## AuIn2 [P4/nmm], (100) surface, 3.5 Å film
DFT (PBE) results
γ$_{surf}$: 0.42 J m-2